Calculated properties

At the PBEsol on HSE06 geometries level, a Pt_Si center in 4H-CSi (4H polytype, charge 0, spin 1, on the hexagonal site of Si, about Cs symmetry, nucleus: C with 3 Si at 1.85 to 1.86 Å and 1 Pt at 2.06 Å, 2.06 Å from the atom with the most spin) (remark: the ground state is unsure) shows a ¹³C Fermi contact term a of 10.3 MHz, a b(¹³C) (where A∥ = a + 2b) of 9.14 MHz and a net spin within the atom's Voronoi cell of 0.239 electrons.